Simulation summary

mercury tin chloride (HgSnCl6) (R-3) by r2SCAN → hole eff. mass (directional harmonic avg.) 1.628 m_e
GaSb2O4Br (P4/mmm), on the lattice of InSb2O4Br by TASK → median optical transition energy E_med 6.862 eV